PBEsol run on CaCrNiAs2 [No. 119], Mo_Cr center, 1 in 5 finished: substitution energy = 0.3 eV
M05 run on InGa3Al4Se8 [P3m1] finished: theoretical widest gap near the Fermi level = 2.361 eV, theoretical gap between filled and empty levels = 2.361 eV